Computed values

Task: estimate the HSEsol result for a Na-for-Mg substitution (Na_Mg) in magnesium oxide (MgO) (most favourable atomic arrangement for each defect charge) (remark: not checked against measurements).
Answer: relaxation volume ΔV_rel of the 0 charge state 5.1 Å³

Q: What does r2SCAN give for F at an interstitial site in amorphous In-Ga oxide (In:Ga = 1:1 at. ratio) (defect charge -1, fluoride anion with In–F bonds of 2.26 Å and 2.30 Å) (remark: a learned potential made the glass)?
A: The highest defect-mode frequency in the harmonic, fixed-host approximation is 304 cm-1 and the net charge on that F (Bader partitioning) is -0.82 e.

Task: estimate the optB88-vdW//rev-vdW-DF2 result for cyclo-CH₂CH₂CH₂CH₂CH_ads at the N/Ti-terminated TiN(100) surface (remark: the same calculation in rev-vdW-DF2 missed its lab check).
Answer: E_f (vs. CH₄(g), H₂(g)) 3.62 eV

Task: estimate the RPBE ΔSCF on r²SCAN+rVV10 geometries result for a surface Ru atom (bonded to 6 Al and 4 Ru, and to C of the adsorbate; 0.1 Å above the adsorbate-free surface's top heavy atom; one of 2 alike) beside reacted HfCp(NMe2)3 (split into C11H22HfN3 (on Al and Ru) and H (on Ru)) on bare RuAl(110) (coverage 1.00 per nm²) (remark: its lab check passed, but had no case like this; other products may be lower).
Answer: Ru 3d5/2 CLS relative to the substrate component -0.07 eV

Q: What does r²SCAN with semicore states give for an O atom (bonded to 1 In and 2 Zn at 1.85 to 2.07 Å) in a-InGaZnO₄ (low density, 4.75 g/cc) (sample 3, generated by quenching, no defect introduced) (remark: such values missed their lab check; a learned potential made the glass)?
A: The ¹⁷O quadrupole coupling C_Q (eQV_zz/h) is 4.86 MHz.

Q: What does ωB97M-V/SMD//B3LYP-D4 with no outer waters give for the [Ti(C₂H₄NO₂)₂(OH)₂] species in an aqueous medium (distorted octahedral, singlet, ligand bound by 2 amine N and 2 carboxyl O; ligand, in any protonation state: glycinate)?
A: The smallest Wiberg index between titanium and a coordinated carboxyl oxygen is 0.51, the highest WBI among the bonds from Ti to the ligand's carboxyl O atoms is 0.59, the lowest Wiberg bond order from Ti to the ligand's amine N is 0.29, the highest Wiberg bond order from Ti to the ligand's amine N is 0.40, the lowest Wiberg index between titanium and a hydroxo ligand is 0.99 and the Ti–OH Wiberg bond order (highest value) is 1.06.

Task: estimate the RPBE on r²SCAN+rVV10 geometries result for one Mo atom on a perfect, vacancy-free 1H-MoSe₂ ML sheet (freestanding) (remark: not checked against measurements; assumes that the spin changes freely; a lower state that displaces an atom of the sheet isn't counted).
Answer: penetration barrier through the sheet from the most stable site 0.93 eV

Q: What does transition-state theory on rev-vdW-DF2//r²SCAN+rVV10 give for the reaction F* + MoCl5 → Cl* + MoFCl4 on amorphous SiO2 with 4.1 F per nm² (1.45 nm² cell, gas at 10 Pa) (remark: this method missed its lab check on sticking probabilities; one patch of a glass that a learned potential made; the slab has a lower form)?
A: The log10 of the site-normalised net rate (s⁻¹) at 150 °C, parallel reactions not considered is -8.8, the log10 of the site-normalised net rate (s⁻¹) at 250 °C, parallel reactions not considered is -7.4, the log10 of the site-normalised net rate (s⁻¹) at 350 °C, parallel reactions not considered is -6.4 and the log10 of the site-normalised net rate (s⁻¹) at 450 °C, parallel reactions not considered is -5.7.